marcasite-type copper diselenide (010) deposited on orthorhombic Gd<sub>3</sub>NbO<sub>7</sub>(010) by r2SCAN+rVV10 (remark: this method failed a lab check: work of separation) -> work of separation per unit area 0.57 J m⁻²